We ran SevenNet-l3i5 (machine-learned potential) on Cs2Cu2Cd2Se3S (Cm) (+2.25% uniaxial strain along [100], other dimensions held) and found that its energy relative to the unstrained cell is 1.327 meV/atom and its uniaxial stress, positive in tension is 0.595 GPa. We ran GFN1-xTB (tight binding) on trigonal CV2 (P-3m1, no. 164) (biaxially strained by +1% in the (11-20) plane) and found that its energy relative to the unstrained cell is 3.830 meV/atom and its mean in-plane stress, positive in tension is 2.353 GPa. We ran rigid-ion Morse (force field) on tetragonal ordered Ba0.25Sr0.75ZrO3 (P-42m, no. 111) (biaxially strained by +1% in the (001) plane) and found that its energy relative to the unstrained cell is 2.835 meV/atom and its mean in-plane stress, positive in tension is 3.114 GPa. When orthorhombic UO2Br (Cmcm, no. 63) (+1.6% uniaxial deformation along [100]) is calculated with MACE-MPA-0+D3(BJ) (machine-learned potential), the energy relative to the unstrained cell is 5.274 meV/atom and the uniaxial stress, positive in tension is 5.073 GPa. We ran DFT (r2SCAN) on SrPdCu4 (P-6m2) (+0.75% biaxial strain in the (0001) plane) and found that its energy relative to the unstrained cell is 0.675 meV/atom and its mean in-plane stress, positive in tension is 1.038 GPa. When trigonal Pb6SSe4Te (P3m1, no. 156) (biaxially strained by -1.2% in the (0001) plane) is calculated with GFN1-xTB (tight binding), the energy relative to the unstrained cell is 1.806 meV/atom and the mean in-plane stress, positive in tension is -0.943 GPa. We ran DFT (r2SCAN) on WCrNi (Imma) (+2% biaxial strain in the (010) plane) (remark: doubtful) and found that its energy relative to the unstrained cell is 12.05 meV/atom. We ran PET-OMat-S+D3(BJ) (machine-learned potential) on trigonal Hf2Sn3S4Se6 (P3m1, no. 156) (biaxially strained by -1.5% in the (0001) plane) and found that its energy relative to the unstrained cell is 5.051 meV/atom and its mean in-plane stress, positive in tension is -2.293 GPa. We ran SevenNet-l3i5 (machine-learned potential) on orthorhombic Zr4Ti2BSb2 (Amm2, no. 38) (under biaxial strain of +2% in the (100) plane, other dimensions fixed) and found that its energy relative to the unstrained cell is 10.84 meV/atom and its mean in-plane stress, positive in tension is 4.320 GPa. When B1 GaN (biaxially strained by -1.5% in the (110) plane) is calculated with r²SCAN+rVV10, the energy relative to the unstrained cell is 7.838 meV/atom and the mean in-plane stress, positive in tension is -9.189 GPa. When BaRu2Ge2 (Fddd) (+3% biaxial strain in the (010) plane, other dimensions held) is calculated with PET-OMAD-S (machine-learned potential), the energy relative to the unstrained cell is 25.45 meV/atom and the mean in-plane stress, positive in tension is 6.013 GPa. We ran PET-MAD-S 1.6 (machine-learned potential) on tetragonal YCu4Al2 (I4/mmm, no. 139) (biaxially strained by -2.4% in the (001) plane) and found that its energy relative to the unstrained cell is 15.64 meV/atom and its mean in-plane stress, positive in tension is -7.423 GPa. When monoclinic ordered PdSe0.5S1.5 (P21, no. 4) (biaxially strained by -2.4% in the (001) plane) is calculated with r²SCAN+rVV10, the energy relative to the unstrained cell is 12.28 meV/atom and the mean in-plane stress, positive in tension is -4.163 GPa. When monoclinic ordered In0.6Al0.4Sb0.6As0.4 (Cm, no. 8) (biaxially strained by -2% in the (001) plane) is calculated with MACE-MPA-0 (machine-learned potential), the energy relative to the unstrained cell is 5.441 meV/atom and the mean in-plane stress, positive in tension is -1.437 GPa. When tetragonal Pt6AgAu (P4/mmm, no. 123) (biaxially strained by +3% in the (001) plane) is calculated with DFT-LDA (remark: doubtful), the energy relative to the unstrained cell is 16.34 meV/atom. When orthorhombic Pd5Cu (Cmmm, no. 65) (biaxially strained by -0.75% in the (001) plane) is calculated with MEAM (force field), the energy relative to the unstrained cell is 0.696 meV/atom and the mean in-plane stress, positive in tension is -1.072 GPa. We ran rev-vdW-DF2 on monoclinic TeBr (C2/m, no. 12) (sheared by +3.38% between the [010] and [100] axes) and found that its energy relative to the unstrained cell is 1.599 meV/atom and its shear stress is 0.452 GPa. When monoclinic BiO2 (C2/c, no. 15) (biaxially strained by +2% in the (001) plane) is calculated with PET-MAD-S 1.6 (machine-learned potential), the energy relative to the unstrained cell is 5.557 meV/atom and the mean in-plane stress, positive in tension is 3.099 GPa. We ran PET-OMAD-S (machine-learned potential) on triclinic ordered KSn2Se0.5S3.5 (P1, no. 1) (biaxially strained by +3% in the (010) plane) and found that its energy relative to the unstrained cell is 6.014 meV/atom and its mean in-plane stress, positive in tension is 0.955 GPa. We ran MACE-MPA-0 (machine-learned potential) on tetragonal NbPt5Zn2 (I4/mmm, no. 139) (biaxially strained by -3% in the (001) plane) and found that its energy relative to the unstrained cell is 24.73 meV/atom and its mean in-plane stress, positive in tension is -9.283 GPa. When monoclinic Ga2AlP3 (Cm, no. 8) (under biaxial strain of +2% in the (010) plane, other dimensions fixed) is calculated with GFN1-xTB (tight binding), the energy relative to the unstrained cell is 8.853 meV/atom and the mean in-plane stress, positive in tension is 3.070 GPa. We ran SevenNet-0 (machine-learned potential) on monoclinic Co3PdNi4 (C2/m, no. 12) (biaxially strained by +1% in the (100) plane) and found that its energy relative to the unstrained cell is 1.213 meV/atom and its mean in-plane stress, positive in tension is 1.640 GPa. We ran PET-OMat-S (machine-learned potential) on a 2D sheet of HfSn2S6 (ε_biax = +1.2% in plane) and found that its energy relative to the unstrained cell is 2.832 meV/atom and its mean in-plane stress, positive in tension is 0.938 N/m. When cubic ZrIr7 (Fm-3m, no. 225) (uniaxial strain ∥ [110]: +2%, transverse dimensions constant) is calculated with PET-OMat-S (machine-learned potential), the energy relative to the unstrained cell is 9.740 meV/atom and the uniaxial stress, positive in tension is 10.11 GPa.